Computed values

a single Ge adatom on Al(110) | r2SCAN+rVV10 | distance to the nearest Al atom (at the easiest hop's saddle) 2.48 Å | height above the clean surface's outermost atom (at the easiest hop's saddle) 1.28 Å | Bader charge (at the easiest hop's saddle) -1.30 e | magnitude of its Hirshfeld spin moment (at the easiest hop's saddle) 0.00 μB